When Cd₃Sc₃As₃Se₂S (Cm, no. 8) is calculated with SevenNet-l3i5 (machine-learned potential), the formation energy is -0.78 eV/atom.
We ran HSE06 hybrid DFT on HfTaSi (P4/nmm, no. 129) and found that its formation energy is -0.74 eV/atom.
When SrGa₂O₄ (Fd3̄m, no. 227) is calculated with r2SCAN+D4, the formation energy is -2.27 eV/atom.
When KAuS (Pnma, no. 62) is calculated with PET-MAD-S 1.6 (machine-learned potential), the formation energy is -0.89 eV/atom.
We ran HSE06 hybrid DFT on Sr2BiBr2 (I4/mmm) and found that its formation energy is -1.50 eV/atom.
When Na₄Be₄AsP₃ (I4mm, no. 107) is calculated with r2SCAN meta-GGA, the formation energy is -0.55 eV/atom.
When YPdAs (Pnma, no. 62) is calculated with HSE06 hybrid DFT (remark: doubtful: it includes the strain energy of another functional's geometry), the formation energy is -1.45 eV/atom.
When Al₄ZnGa (P4/mmm, no. 123) is calculated with DFT (PBEsol), the formation energy is 0.01 eV/atom.
We ran MACE-MPA-0 (machine-learned potential) on Cd3Pt6CoNi2 (C2/m) and found that its formation energy is -0.08 eV/atom.
We ran HSE06 hybrid DFT on Y₂C (Cmcm, no. 63) (remark: doubtful: it includes the strain energy of another functional's geometry) and found that its formation energy is -0.34 eV/atom.
When TiNb₂TaC₃ (R3m, no. 160) is calculated with rev-vdW-DF2 (remark: doubtful: it includes the strain energy of another functional's geometry), the formation energy is -0.70 eV/atom.
We ran AM05 on Pb₇Se₂Te₅ (C2/m, no. 12) (remark: doubtful: it includes the strain energy of another functional's geometry) and found that its formation energy is -0.43 eV/atom.